Zn5S3Se2 (Cm), [001] axis strained uniaxially by +1% by r²SCAN -> longest distance from S to its first shell of neighbours 2.358 Å, mean transverse strain -0.235 %